Simulation summary

## adsorbed WF6 on alpha-quartz SiO2(0001), 9.7 geminal SiOH/nm², intact molecule, surface coverage 0.70 nm^-2
r²SCAN+rVV10 results
closest nonbonded contact between adsorbate W and surface O: 3.73 Å
largest change in d(W–F) from the free to the adsorbed molecule: 0.010 Å